r2SCAN on r2SCAN+rVV10 geometries gives a Br atom (bonded to Si of the surface; accepting an H bond from O) of reacted HfBr4 (split into Br3Hf (on O and Si) and Br (on Si)) on dried a-SiO₂ with strained, exposed Si atoms and 1.4 free OH groups per nm² (0.69 nm⁻² coverage) (remark: one small patch, and a learned potential made the glass; the surface is metastable, as it has a lower form; other products may be lower) an atoms-in-molecules (AIM) charge on Br in the ground state of -0.69 e, a Br Bader charge (core-hole state, incl. hole charge) of 0.09 e and a Bader electrons gained by the adsorbate upon core-hole creation (overestimates the charge transfer) of 0.16.

r2SCAN on r2SCAN+rVV10 geometries gives a Br atom (in BrSi; bonded to Si) of reacted SiBr4 (split into BrSi (on Ru), 2 × Br (on Al and Ru) and Br (on Ru)) on bare RuAl(110) surface (1.00 nm⁻² coverage) (remark: other products may be lower) an atoms-in-molecules (AIM) charge on Br in the ground state of -0.66 e, a Br Bader charge (core-hole state, incl. hole charge) of -0.04 e and a Bader electrons gained by the adsorbate upon core-hole creation (overestimates the charge transfer) of 0.95.

r2SCAN on r2SCAN+rVV10 geometries gives a Br atom (in Br2Sn; bonded to Sn, and to 3 Cu of the surface; one of 2 alike) of reacted SnBr4 (split into Br2Sn (on Cu) and 2 × Br (on Cu)) on bare Cu(111) (coverage 1.14 per nm²) (remark: other products may be lower) an atoms-in-molecules (AIM) charge on Br in the ground state of -0.48 e, a Br Bader charge (core-hole state, incl. hole charge) of 0.00 e and a Bader electrons gained by the adsorbate upon core-hole creation (overestimates the charge transfer) of 0.69.

r2SCAN on r2SCAN+rVV10 geometries gives a Br atom (bonded to Ti; one of 2 alike) of intact adsorbed TiBr4 on amorphous Al2O3 with 7.2 OH per nm² (coverage 0.90 per nm²) (remark: one small patch, and a learned potential made the glass; the surface is metastable, as it has a lower form; partly dissociated, with a bond stretched by over 18%; a bond of the surface opens) an atoms-in-molecules (AIM) charge on Br in the ground state of -0.51 e, a Br Bader charge (core-hole state, incl. hole charge) of 0.10 e, a Bader electrons gained by the adsorbate upon core-hole creation (overestimates the charge transfer) of 0.22 and a peak-to-peak variation of the initial-state bromine 3d5/2 shift among like atoms of 0.07 eV.

r2SCAN gives Br trapped at a vacancy of Cu in CuAl2 (space group I4/mcm) (Br next to 6 Al and 2 Cu, one Al atom moved from its own site to a site of Cu) a net Bader charge of bromine of -0.99 e and a V_Bader(Br) of 24.2 Å³.

r2SCAN on r2SCAN+rVV10 geometries gives a Br atom (in Br3Hf; bonded to Hf; one of 3 alike) of reacted HfBr4 (split into Br3ClHf (with Cl from the slab, with no bond to the surface) and Br (on Si)) on dimerized Si(100) (2×1) with a monolayer of Cl, one on each dimer atom (0.85 nm⁻² coverage) (remark: other products may be lower) an atoms-in-molecules (AIM) charge on Br in the ground state of -0.54 e, a Br Bader charge (core-hole state, incl. hole charge) of 0.16 e and a Bader electrons gained by the adsorbate upon core-hole creation (overestimates the charge transfer) of 0.16.

r2SCAN gives interstitial Br in Mo (molybdenum) (space group Im3̄m, No. 229) (additional low-lying site, Br in 8-fold Mo coordination, offset by 1.76 Å from the nearest unrelaxed Mo position) a net Bader charge of bromine of -0.77 e and a V_Bader(Br) of 15.0 Å³.

r2SCAN on r2SCAN+rVV10 geometries predicts that a Br atom (in Br3Hf; bonded to Hf) of reacted HfBr4 (split into Br3Hf (on Hf and O) and Br (on Hf)) on HfO₂(1̄11) (monoclinic, hydroxylated, 2.3 terminal OH nm⁻² + 2.3 bridging OH nm⁻²) (0.76 nm⁻² coverage) (remark: other products may be lower) has an atoms-in-molecules (AIM) charge on Br in the ground state of -0.59 e, a Br Bader charge (core-hole state, incl. hole charge) of 0.13 e and a Bader electrons gained by the adsorbate upon core-hole creation (overestimates the charge transfer) of 0.21.

r2SCAN on r2SCAN+rVV10 geometries gives a Br atom (bonded to Br, and to Ir of the surface) of intact adsorbed Br2 on Ir(111) with a quarter monolayer of O adsorbed at fcc hollows in a (2×2) pattern (0.98 nm⁻² coverage) (remark: at best metastable, as a reacted form is lower) an atoms-in-molecules (AIM) charge on Br in the ground state of 0.03 e, a Br Bader charge (core-hole state, incl. hole charge) of 0.23 e and a Bader electrons gained by the adsorbate upon core-hole creation (overestimates the charge transfer) of 0.93.

r2SCAN on r2SCAN+rVV10 geometries gives a Br atom (bonded to Hf, and to 2 W of the surface; one of 2 alike) of intact adsorbed HfBr4 on pristine W(110) (0.88 nm⁻² coverage) (remark: at best metastable, as a reacted form is lower) an atoms-in-molecules (AIM) charge on Br in the ground state of -0.60 e, a Br Bader charge (core-hole state, incl. hole charge) of -0.07 e and a Bader electrons gained by the adsorbate upon core-hole creation (overestimates the charge transfer) of 0.62.

r2SCAN predicts that Br substituting for O at an IDB*-type inversion domain boundary on (101̄0) in ZnO (zinc monoxide) (space group P6₃mc, No. 186) (q = +1) has a Bader charge of Br at the site nearest the fault plane of -0.57 e, a distance between bromine and its closest atom, for Br on the site nearest the fault plane of 2.428 angstrom, a Bader charge of Br far from the fault of -0.56 e and a nearest-neighbor distance of Br far from the fault of 2.452 angstrom.

r2SCAN on r2SCAN+rVV10 geometries gives a Br atom (bonded to Si; one of 4 alike) of gaseous silicon tetrabromide (SiBr4) (free gas-phase molecule) an atoms-in-molecules (AIM) charge on Br in the ground state of -0.65 e and a Br Bader charge (core-hole state, incl. hole charge) of 0.08 e.

r2SCAN on r2SCAN+rVV10 geometries gives a Br atom (bonded to Ti of the surface) of reacted HBr (split into Br (on Ti) and H (on Si and Ti)) on bare C54-TiSi2(001) (coverage 0.64 per nm²) (remark: the thin slab distorts; the surface is metastable, as it has a lower form; other products may be lower) an atoms-in-molecules (AIM) charge on Br in the ground state of -0.61 e, a Br Bader charge (core-hole state, incl. hole charge) of 0.00 e and a Bader electrons gained by the adsorbate upon core-hole creation (overestimates the charge transfer) of 0.39.

r2SCAN on r2SCAN+rVV10 geometries predicts that a Br atom (bonded to 3 Ru of the surface) of adsorbed atomic Br on O-precovered Ru(0001) (0.25 ML, hcp sites, 2×2) (0.99 nm⁻² coverage) has an atoms-in-molecules (AIM) charge on Br in the ground state of -0.29 e, a Br Bader charge (core-hole state, incl. hole charge) of 0.08 e and a Bader electrons gained by the adsorbate upon core-hole creation (overestimates the charge transfer) of 0.63.

r2SCAN on r2SCAN+rVV10 geometries predicts that a Br atom (bonded to H, and to Al of the surface) of intact adsorbed HBr on bare AlN(101̄0) surface (1.08 nm⁻² coverage) (remark: at best metastable, as a reacted form is lower) has an atoms-in-molecules (AIM) charge on Br in the ground state of -0.17 e, a Br Bader charge (core-hole state, incl. hole charge) of 0.32 e and a Bader electrons gained by the adsorbate upon core-hole creation (overestimates the charge transfer) of 0.28.

r2SCAN on r2SCAN+rVV10 geometries predicts that a Br atom (bonded to Si and Co of the surface; one of 2 alike) of reacted Br2 (split into 2 × Br (on Co and Si)) on pristine CoSi₂(111) terminated by a complete Si–Co–Si triple layer (0.91 nm⁻² coverage) (remark: other products may be lower) has an atoms-in-molecules (AIM) charge on Br in the ground state of -0.53 e, a Br Bader charge (core-hole state, incl. hole charge) of -0.02 e and a Bader electrons gained by the adsorbate upon core-hole creation (overestimates the charge transfer) of 0.52.

r2SCAN predicts that vacancy-trapped bromine in Rh (elemental rhodium) (space group Fm3̄m, No. 225) (Br in 12-fold Rh coordination) has a net Bader charge of bromine of -0.20 e and a V_Bader(Br) of 15.4 Å³.